First-principles data

1. SnSr$_{2}$S$_{3}$Se (Ama2), neutral V$_\text{S}$ (3-fold site), 28-atom simulation cell: DFT-HSE06 largest shift of a host atom 0.478 Å
2. Al$_{6}$IrLa (P4/mmm), neutral Al$_\text{i}$, 32-atom simulation cell: DFT-r2SCAN largest shift of a host atom 0.142 Å
3. Ge$_{2}$SiC (Pm), neutral C$_\text{i}$, 24-atom simulation cell: DFT-r2SCAN largest shift of a host atom 0.752 Å
4. ordered ZnS0.125Se0.125Te0.75 (Pmm2, #25), neutral interstitial Te, 32-atom supercell: DFT-r2SCAN largest shift of a host atom 1.350 Å
5. Ga2B5N6As (Cm), neutral N vacancy (site 5 of 6), 42-atom cell: DFT-r2SCAN largest shift of a host atom 0.336 Å
6. GaHgRbF$_{6}$ (P312), neutral V$_\text{F}$, 27-atom simulation cell: DFT-r2SCAN largest shift of a host atom 1.055 Å
7. Ni$_{5}$Pt$_{3}$GeSi$_{3}$ (Pm), neutral O$_\text{i}$, 24-atom simulation cell: DFT-r2SCAN largest shift of a host atom 0.489 Å
8. SnCu$_{6}$O$_{8}$ (Fm$\bar{3}$m), neutral O$_\text{i}$, 30-atom simulation cell: DFT-r2SCAN largest shift of a host atom 0.270 Å